DFT results

Formula  Symmetry  Case  Theory  Remark  Result
Hf3NbTc2Ge3  Amm2  -  DFT (PBEsol)  -  energy of formation -0.63 eV/atom
BeInGaF4  #62  -  r2SCAN meta-GGA  -  energy of formation -2.49 eV/atom
LiMg2SbTe  #156  -  r2SCAN, of the electrons alone, at long wavelengths  -  birefringence 0.014; refractive index 2.868
LiCa3RuO6  R-3c  -  r2SCAN meta-GGA  -  net moment 0.00 μB/atom
NaLi3Sr4As4  #186  -  r2SCAN+rVV10  -  density 3.99 g/cm³; cohesive energy 3.32 eV/atom
BaNiGe  #62  -  r2SCAN meta-GGA  -  share of sunlight that a flat surface absorbs 52 %; plasmonic quality −ε1/ε2 at 633 nm 0.00; reflectance at 633 nm 45 %; transmittance of daylight through a film 10 nm thick 44 %; contrast of the reflectance between polarisations at 633 nm 25 points; mean ε2 of the transitions between bands from 800 to 2500 nm 30.4
Os2TaGa  #225  -  r2SCAN+rVV10  -  net moment 0.00 μB/atom
Pr3AgO6  #2  -  r2SCAN meta-GGA  4f moments left out  net moment 0.00 μB/atom
MgAg2  #63  -  r2SCAN meta-GGA  -  density 7.53 g/cm³; energy above competing phases 10 meV/atom; cohesive energy 2.63 eV/atom; states at Fermi level 0.25 per eV per atom
Pd6Ga2C  Fm-3m  -  DFT (PBEsol)  -  net moment 0.00 μB/atom
Ba2HgTe  #225  wavelength: 800, thickness: 10  DFT (PBEsol)  -  yellowness b* -27; chroma C* 30; share of sunlight that a flat surface absorbs 50 %; transmittance of daylight through a film 10 nm thick 77 %; width of the hyperbolic range of photon energy 0.00 eV; contrast of the reflectance between polarisations at 800 nm 0 points
PrPdP  #194  -  r2SCAN meta-GGA  4f moments left out  net moment 0.00 μB/atom
CrMn12Ni3Si26  #1  -  r2SCAN meta-GGA  -  density 5.35 g/cm³; cohesive energy 4.42 eV/atom; states at Fermi level 0.00 per eV per atom
SrCdO2  R-3m  -  HSE06 hybrid DFT  -  volume 14.8 Å³/atom
Ba3LaP3  #161  -  r2SCAN+rVV10  -  hole mass in the heaviest direction 0.60 mₑ; holes' distance to the next band at their edge 0.00 eV; electrons' least distance to the next band, among the states near their edge 0.00 eV; holes' least distance to the next band, among the states near their edge 0.00 eV; complexity factor of the holes 2.0
zinc ultraphosphate  #14  -  r2SCAN, of the electrons alone, at long wavelengths  -  refractive index 1.574; birefringence 0.032